First-principles data

Compound  System  Method  Remark  log10 of the gas-surface reaction rate per open site in s⁻¹ at 1 Torr and 150 °C, gas phase as the initial state  log10 of the gas-surface reaction rate per open site in s⁻¹ at 1 Torr and 250 °C, gas phase as the initial state  log10 of the gas-surface reaction rate per open site in s⁻¹ at 1 Torr and 350 °C, gas phase as the initial state  Common logarithm of the elementary-step rate constant in s⁻¹ at 150 °C, referenced to the adsorbed state  Common logarithm of the elementary-step rate constant in s⁻¹ at 250 °C, referenced to the adsorbed state  Common logarithm of the elementary-step rate constant in s⁻¹ at 350 °C, referenced to the adsorbed state
alpha-cristobalite SiO2 (101) surface bearing 4.9 F per square nanometre  ligand transfer F* + SiF2Cl2 → Cl* + SiF3Cl, which hands Cl to a top Si atom (originally bonded to 3 O and 1 F), surface area of 1.63 nm² per cell  transition-state theory on r2SCAN+rVV10  this method missed its lab check on barriers  -19.5  -15.7  -13.0  -11.9  -7.4  -4.4